When Ta2Nb4C3N3 (P-3m1) is calculated with r²SCAN, the lattice constant a is 3.147 Å and the lattice constant c is 15.46 Å.
We ran BEEF-vdW on a (100)-oriented surface of In6LaNi4 (I-42m, #121) (10.0 Å film) and found that its near-Fermi-level density of states (DOS, window half-width ≈ 0.2 eV) is 0.767 states/eV per atom.
We ran HSE on Cl_Se (next to 1 Ag and 3 Pt) in AgPt2Se4 (P2/m, #10) (1 in 16) and found that its theoretical largest Eg near the Fermi energy is 0.595 eV and its theoretical E_LUMO − E_HOMO is 0.000 eV.
We ran PET-OMat-S (machine-learned potential) on Ge_Sn in Hf2Sn (I4/mcm, #140) (1 in 8) and found that its energy of substitution is -1.0 eV.